Simulation summary

With r2SCAN+rVV10, we obtain for pyridine adsorbed on bare Rh(111) (coverage 1.01 per nm², intact) a shortest C-Rh bond length between adsorbate and surface of 2.17 angstrom, a shortest N-Rh bond length between adsorbate and surface of 2.09 angstrom, a largest Δd(C-C) on adsorption of 0.067 angstrom and a largest-magnitude change in C-N bond length on adsorption (signed) of 0.057 angstrom.